Simulation summary

| crystal | space group | method | result |
|---|---|---|---|
| Mg4I3Br5 | #8 | PBE+D3(BJ) | ε(0) 6.7 |
| theta-TaN | P-6m2 | PBE | elastic stiffness constant C33 807.1 GPa; elastic stiffness constant C44 233.8 GPa |